Computed values

With r²SCAN on r²SCAN+rVV10 geometries, we obtain for a free-standing (100)-oriented anatase TiO₂ film (I41/amd, 8 cation layers thick) (2×1 supercell, 4 HF adsorbed on each surface per 72 Å² cell) (remark: not checked against measurements; these methods wrongly put other TiO2 phases below rutile) a formation energy from bulk rutile (P42/mnm) and free HF molecules at 0 K of -175.6 meV per cation and a bulk energy of the corresponding polymorph with respect to rutile (P42/mnm) of -42.5 meV per cation.